the third transition state in the aqueous cleavage of the Ti-O bond of TiF3-OTi(OH)3 (a cluster model of TiO2) by F⁻, 3 further explicit waters, etchant at 1 mol/L, a path on which the metal first binds the new group; at this point: Ti-O breaks by B3LYP-D4/C-PCM => Ti–O_LG distance (LG: leaving group) 3.218 Å, magnitude of the imaginary wavenumber 59 1/cm
second TS of aqueous Ti–O bond scission by the HF/H3O⁺ pair in Ti(OH)2F-OTi(OH)3 (a molecular model of TiO2), 3 further explicit waters, etchant at 1 mol/L, its parts already together, a path on which the metal first binds the new group; at this point: H transfer by B3LYP-D4/C-PCM => Ti–O_LG distance (LG: leaving group) 1.996 Å, magnitude of the imaginary wavenumber 787 1/cm
second intermediate in the aqueous cleavage of the Ti-O bond of Ti(OH)3-OSi(OH)3 (a cluster model of a silicate of Ti) by HF, 3 further explicit waters, etchant at 1 mol/L, a path on which the metal first binds the new group; at this point: with the bond whole and a new group other than water on the metal by B3LYP-D4/C-PCM => Ti–O_LG distance (LG: leaving group) 2.130 Å, Ti-F bond length (entering group) 1.860 Å, angle between the newly formed bond and the leaving-group bond 156 degrees
first intermediate along the pathway for aqueous Ti–O cleavage by HCl in TiO2 modeled as the TiF3-OTi(OH)3 cluster, 3 further explicit waters, etchant at 1 mol/L, its parts already together, a path on which the metal first binds the new group; at this point: with the bond whole and a new group other than water on the metal by B3LYP-D4/C-PCM => Ti–O_LG distance (LG: leaving group) 1.759 Å, Ti-Cl bond length (entering group) 2.454 Å, angle between the newly formed bond and the leaving-group bond 93 degrees
third TS of the aqueous Ti(OH)3-OTi(OH)3 + HCl reaction (Ti-O bond-breaking pathway, cluster model of TiO2), 3 further explicit waters, etchant at 1 mol/L, its parts already together, a path on which the metal first binds the new group; at this point: Ti-O breaks by B3LYP-D4/C-PCM => Ti–O_LG distance (LG: leaving group) 2.877 Å, magnitude of the imaginary wavenumber 77 1/cm
third intermediate in the aqueous cleavage of the Ti-O bond of Ti(OH)3-OTi(OH)3 (a cluster model of TiO2) by H2PO4⁻, 3 further explicit waters, etchant at 1 mol/L, a path on which the metal first binds the new group; at this point: with the bond whole and a new group other than water on the metal by B3LYP-D4/C-PCM => Ti–O_LG distance (LG: leaving group) 2.244 Å
first intermediate in the aqueous cleavage of the Ti-O bond of Ti(OH)3-OSi(OH)3 (a cluster model of a silicate of Ti) by HCl, 3 further explicit waters, etchant at 1 mol/L, its parts already together, a path on which the metal first binds the new group; at this point: with the bond whole and a new group other than water on the metal by B3LYP-D4/C-PCM => Ti–O_LG distance (LG: leaving group) 1.864 Å, Ti-Cl bond length (entering group) 2.356 Å, angle between the newly formed bond and the leaving-group bond 135 degrees
fifth transition state in the aqueous cleavage of the Ti-O bond of Ti(OH)3-OTi(OH)3 (a cluster model of TiO2) by two HF, 3 further explicit waters, etchant at 1 mol/L, its parts already together, a path on which the metal first binds the new group; at this point: Ti-O breaks by B3LYP-D4/C-PCM => Ti–O_LG distance (LG: leaving group) 3.032 Å, magnitude of the imaginary wavenumber 70 1/cm
first transition state in the aqueous cleavage of the Ti-O bond of Ti(OH)3-OSi(OH)3 (a cluster model of a silicate of Ti) by HF with H3O⁺, 3 further explicit waters, etchant at 1 mol/L, its parts already together, a path on which the metal first binds the new group; at this point: Ti-F forms and H transfer by B3LYP-D4/C-PCM => Ti–O_LG distance (LG: leaving group) 1.871 Å, magnitude of the imaginary wavenumber 118 1/cm, length of the forming Ti–F bond 2.175 Å, ∠(forming bond, bond to LG) 85 degrees
Cu (Fm-3m), Ti-O pair (Ti on Cu's site and interstitial O), 108-site supercell by r2SCAN meta-GGA => distance between the titanium and oxygen atoms in the most energetically favorable arrangement found 1.82 Å
gaseous Ti(OtBu)⁺, triplet, rearranged, cation of: (tert-butoxo)titanium by ωB97X-D3(BJ) => Ti-O internuclear distance 1.802 Å
the third transition state in the aqueous cleavage of the Ti-O bond of Ti(OH)2F-OTi(OH)3 (a cluster model of TiO2) by HF, 3 further explicit waters, etchant at 1 mol/L, a path on which the metal first binds the new group; at this point: Ti-O breaks by B3LYP-D4/C-PCM => Ti–O_LG distance (LG: leaving group) 3.146 Å, magnitude of the imaginary wavenumber 61 1/cm
first intermediate along the pathway for aqueous Ti–O cleavage by NH3 in TiO2 modeled as the Ti(OH)3-OTi(OH)3 cluster, 3 further explicit waters, etchant at 1 mol/L, a path on which the metal first binds the new group; at this point: with the bond whole and a new group other than water on the metal by B3LYP-D4/C-PCM => Ti–O_LG distance (LG: leaving group) 1.958 Å, Ti-N bond length (entering group) 2.205 Å, angle between the newly formed bond and the leaving-group bond 83 degrees
gaseous Ti(OMe)⁻, triplet, anion of: methoxotitanium by ωB97X-D3(BJ) => Ti-O internuclear distance 1.902 Å
cubic Mo (Im-3m), Ti_Mo-O_i pair, supercell with 108 lattice sites by r2SCAN meta-GGA => distance between the titanium and oxygen atoms in the most energetically favorable arrangement found 1.87 Å
transition state in the aqueous cleavage of the Ti-O bond of Ti(OH)3-OSi(OH)3 (a cluster model of a silicate of Ti) by OH⁻, 3 further explicit waters, etchant at 1 mol/L, hydrolysis; at this point: Ti-O breaks by B3LYP-D4/C-PCM (remark: the vibrations don't confirm a saddle) => Ti–O_LG distance (LG: leaving group) 2.663 Å, magnitude of the imaginary wavenumber 23 1/cm
the second transition state in the aqueous cleavage of the Ti-O bond of Ti(OH)3-OTi(OH)3 (a cluster model of TiO2) by HF with H3O⁺, 3 further explicit waters, etchant at 1 mol/L, its parts already together, a path on which the metal first binds the new group; at this point: H transfer by B3LYP-D4/C-PCM => Ti–O_LG distance (LG: leaving group) 1.997 Å, magnitude of the imaginary wavenumber 732 1/cm
second TS of aqueous Ti–O bond scission by the HF/H3O⁺ pair in TiF3-OTi(OH)3 (a molecular model of TiO2), 3 further explicit waters, etchant at 1 mol/L, its parts already together, a path on which the metal first binds the new group; at this point: Ti-O breaks by B3LYP-D4/C-PCM => Ti–O_LG distance (LG: leaving group) 2.990 Å, magnitude of the imaginary wavenumber 55 1/cm
gaseous Ti(OiPr)3⁺, singlet, cation of: triisopropoxotitanium by ωB97X-D3(BJ) => center–ligand internuclear distance R(Ti–O) 1.728 Å, O–Ti–O angle 115 degrees
intermediate minimum along the reaction coordinate for Ti–O scission by H2SO4 in the water-solvated TiO2 model cluster Ti(OH)3-OTi(OH)3, 3 further explicit waters, etchant at 1 mol/L, its parts already together, a path on which the metal first binds the new group; at this point: with the bond whole and a new group other than water on the metal by B3LYP-D4/C-PCM => Ti–O_LG distance (LG: leaving group) 2.040 Å
TS1 for Ti–O cleavage by HCl in the TiO2 cluster model Ti(OH)2F-OTi(OH)3 in aqueous solution, 3 further explicit waters, etchant at 1 mol/L, its parts already together, a path on which the metal first binds the new group; at this point: Ti-Cl forms by B3LYP-D4/C-PCM => Ti–O_LG distance (LG: leaving group) 1.799 Å, magnitude of the imaginary wavenumber 84 1/cm, length of the forming Ti–Cl bond 3.194 Å, ∠(forming bond, bond to LG) 85 degrees
gaseous TiOI⁺, singlet, cation of: iodooxotitanium by ωB97X-D3(BJ) => Ti-O internuclear distance 1.546 Å, Ti-I internuclear distance 2.460 Å, I–Ti–O angle 110 degrees
gaseous TiOI2⁻, doublet, anion of: diiodooxotitanium by ωB97X-D3(BJ) => Ti-O internuclear distance 1.625 Å, center–ligand internuclear distance R(Ti–I) 2.693 Å, I–Ti–I angle 122 degrees, I–Ti–O angle 119 degrees
gaseous Ti(OEt)2⁺, doublet, cation of: diethoxotitanium by ωB97X-D3(BJ) => center–ligand internuclear distance R(Ti–O) 1.739 Å, O–Ti–O angle 131 degrees